DFT results

Crystal; Symmetry; Case; Theory; Quadrupole coupling eQVzz/h of ⁷⁵As [MHz]; Net spin on the atom (in its Voronoi cell) [electrons]
zincblende gallium monoarsenide; F-43m; O_{As}-V_{Ga}, charge 0, spin 1, about Cs symmetry, nucleus: As with 3 Ga at 2.44 to 2.47 Å, 3.61 Å from the atom with the most spin; DD-PBE0 on HSE06 geometries; 61.4; 0.316